DFT results

PET-OMat-S (machine-learned potential) predicts that Sn2WS4Se2 [#2] (P-1-ordered) (remark: doubtful: it includes the strain energy of another functional's geometry) has a ΔE_f of -0.37 eV atom⁻¹. rev-vdW-DF2 predicts that ScBi3Sb2Te9 [P3m1] has a hole effective mass (harmonic mean over directions) of 0.108 m0. DFT-r2SCAN predicts that AlCr2N [#194] has an atomic volume of 11.6 A^3/atom. MACE-MPA-0 (machine-learned potential) predicts that SrGe3Te4 [#6] (remark: without LO-TO splitting) has a highest Γ-point phonon frequency of 172 cm⁻¹. AM05 predicts that NiAs-type PtBi [P63/mmc] has an average DOS within approximately ±0.2 eV of the Fermi level of 0.466 states/eV per atom and an average v_F of 8.963 10⁵ m/s. DFT-r2SCAN predicts that ScLuO3 [#161] has an atomic volume of 12.5 A^3/atom. DFT-HSE06 gives Mn4Co3Fe2 [#12] (same cell size and shape as Fe2Co3Pt4) a magnetic moment per atom of 3.04 Bohr magnetons per atom. rVV10 predicts that BiInS3 [R3m] (on the lattice of BiInSe3) has an average electron effective mass of 0.30 m0. r²SCANh gives ordered Al0.5In0.25Ga0.25Se0.5S0.5 [#8] (Cm chemical order, 67% hetero-pairs) (remark: doubtful: it includes the strain energy of another functional's geometry) a configurational energy relative to the ordered Cm structure containing 0% unlike pairs of -8.521 meV/atom. PBEsol+SOC predicts that Cu8PtFe2 [#12] has a magnetic moment per atom of 0.50 Bohr magnetons per atom. TPSSh predicts that ZnPb5SeTe5 [#156] has a calculated smallest valence-to-conduction band gap at the same k-point of 1.237 eV. r²SCAN+D3(BJ) predicts that PbH3BCl5NSi [#11] has a hole effective mass (harmonic mean over directions) of 3.238 m0. PET-OMat-S (machine-learned potential) gives Au2MgCa2 [#71] a ΔE_f of -0.70 eV atom⁻¹. DFT-HSE06 gives KCO2H [Cmcm] (+1% biaxial strain in the (100) plane) a length of lattice vector a of 5.879 Å, a lattice parameter b of 6.934 Å, a lattice parameter c of 7.118 Å, a volumetric mass density of 1.925 g/cc, a mean nearest-neighbor separation of 1.517 Å and a shortest center-to-vertex distance in the K coordination polyhedron of 2.854 Å. DFT (LDA) gives SrHOF [#186] (+4.5% shear deformation between [1-100] and [11-20]) (remark: doubtful) a hole effective mass (harmonic mean over directions) of 4.145 m0. DFT-r2SCAN predicts that AlGa4Ir [#140] (-2.4% isotropic strain within the (001) plane) has an energy difference ΔE with respect to the unstrained lattice of 10.14 meV/atom and an avg. in-plane stress (+ = tension) of -4.190 GPa.